{"formula": "La2O3", "sg": "Pnma", "xc": "DFT (PBEsol)", "magnetic moment [Bohr magnetons per atom]": 0.0}
{"formula": "I2 Mg1 O7", "sg": "C2", "xc": "DFT (r2SCAN)", "magnetic moment [Bohr magnetons per atom]": 0.0}
{"formula": "Rb2CdO2", "sg": "Pbcn", "xc": "hybrid DFT (HSE06)", "magnetic moment [Bohr magnetons per atom]": 0.0}
{"formula": "zinc blende lithium chloride", "xc": "DFT (PBE)", "magnetic moment [Bohr magnetons per atom]": 0.0}
{"formula": "Ag2PdO2", "sg": "Immm", "xc": "DFT (r2SCAN)", "magnetic moment [Bohr magnetons per atom]": 0.0}
{"formula": "Fe2 O6 Y1", "sg": "P-31m", "xc": "r²SCAN+U", "magnetic moment [Bohr magnetons per atom]": 0.0}
{"formula": "BiCrCl6", "sg": "P63", "xc": "r²SCAN+U+rVV10", "magnetic moment [Bohr magnetons per atom]": 0.0}
{"formula": "Co1 F8 V1", "sg": "P2₁", "xc": "r²SCAN+rVV10", "magnetic moment [Bohr magnetons per atom]": 0.0}
{"formula": "V2ClF3", "sg": "R-3m", "xc": "DFT (r2SCAN)", "magnetic moment [Bohr magnetons per atom]": 0.0}
{"formula": "Fe1 Na4 O3", "sg": "C2/m", "xc": "DFT (r2SCAN)", "magnetic moment [Bohr magnetons per atom]": 0.0}
{"formula": "Ba2 Fe1 O3", "sg": "P-3m1", "xc": "r²SCAN+U", "remark": "the magnetic order is undecided", "magnetic moment [Bohr magnetons per atom]": 0.7}
{"formula": "La2CdSb4", "sg": "P-4m2", "xc": "r²SCAN+rVV10", "magnetic moment [Bohr magnetons per atom]": 0.0}
{"formula": "CePdF6", "sg": "Fm-3m", "xc": "DFT (r2SCAN)", "remark": "the magnetic order is undecided", "magnetic moment [Bohr magnetons per atom]": 0.2}
{"formula": "LiMg3Mn2Te6", "sg": "P-4m2", "xc": "DFT (r2SCAN)", "remark": "the magnetic order is undecided", "magnetic moment [Bohr magnetons per atom]": 0.8}
{"formula": "L12 TaCo₃", "xc": "DFT (r2SCAN)", "magnetic moment [Bohr magnetons per atom]": 0.5}
{"formula": "O6 Se2 Tc1", "sg": "Imm2", "xc": "r²SCAN+rVV10", "magnetic moment [Bohr magnetons per atom]": 0.0}
{"formula": "K4GeSe4", "sg": "P-43m", "xc": "HSEsol", "magnetic moment [Bohr magnetons per atom]": 0.0}
{"formula": "Ni5 Rb2 Se5", "sg": "Immm", "xc": "DFT (r2SCAN)", "remark": "the magnetic order is undecided", "magnetic moment [Bohr magnetons per atom]": 0.5}
{"formula": "BaCrAsF", "sg": "P4/nmm", "xc": "DFT (r2SCAN)", "magnetic moment [Bohr magnetons per atom]": 0.0}
{"formula": "C2 Ta1 Ti2 Zn1", "sg": "P6₃/mmc", "xc": "DFT (r2SCAN)", "magnetic moment [Bohr magnetons per atom]": 0.0}
{"formula": "Ba2 Fe1 Ir1 O6", "sg": "R-3m", "xc": "DFT (r2SCAN)", "magnetic moment [Bohr magnetons per atom]": 0.5}
{"formula": "Ca1 O4 Sr1 Ti1", "sg": "Aem2", "xc": "DFT (r2SCAN)", "magnetic moment [Bohr magnetons per atom]": 0.0}
{"formula": "manganese diantimonide", "sg": "I4/mcm", "xc": "DFT (PBE)", "magnetic moment [Bohr magnetons per atom]": 0.0}
{"formula": "Mn5FeGa2", "sg": "P-4m2", "xc": "r²SCAN+rVV10", "magnetic moment [Bohr magnetons per atom]": 0.4}
{"formula": "Li1 O8 V4", "sg": "C2/m", "xc": "r²SCAN+U", "remark": "the magnetic order is undecided", "magnetic moment [Bohr magnetons per atom]": 0.0}
{"formula": "Mg1 Na2 O4 Th1", "sg": "P2/m", "xc": "DFT (r2SCAN)", "magnetic moment [Bohr magnetons per atom]": 0.0}
{"formula": "Al1 Li1 Mg2 Se4", "sg": "Pmn2₁", "xc": "r²SCANh", "magnetic moment [Bohr magnetons per atom]": 0.0}
{"formula": "Sr2HfTiO6", "sg": "I4/m", "xc": "DFT (r2SCAN)", "magnetic moment [Bohr magnetons per atom]": 0.0}
{"formula": "As1 Ni1 P1", "sg": "Pmn2₁", "xc": "DFT (r2SCAN)", "magnetic moment [Bohr magnetons per atom]": 0.0}
{"formula": "germanium tetrachloride", "sg": "P2₁/c", "xc": "r²SCAN+rVV10", "magnetic moment [Bohr magnetons per atom]": 0.0}
{"formula": "B6 Se1", "sg": "Pmna", "xc": "r²SCAN+rVV10", "magnetic moment [Bohr magnetons per atom]": 0.0}
{"formula": "ScAlO3", "sg": "C2/c", "xc": "DFT (PBE)", "magnetic moment [Bohr magnetons per atom]": 0.0}